Within transition-state theory on optB88-vdW//r2SCAN+rVV10, the reaction O-H* + Al(iBu)3 → O-Al(iBu)2* + isobutane (Al(iBu)3 = triisobutylaluminium) at a full inhibitor layer of (dimethylamino)trimethylsilane (bound by SiMe3(NMe2) + H* → SiC3H9* + C2H7N; 2.8 per nm²) on a-SiO2 with an OH site density of 4.1 sites/nm² (1.45 nm² supercell, gas pressure 10 Pa) (remark: not checked against measurements; one patch of a glass that a learned potential made; the slab has a lower form; with estimated vibrations) is found to have a log10 of the net rate per site in s⁻¹, ignoring competing reactions (150 °C) of -12.8, a log10 of the net rate per site in s⁻¹, ignoring competing reactions (250 °C) of -11.1 and a log10 of the net rate per site in s⁻¹, ignoring competing reactions (350 °C) of -9.9.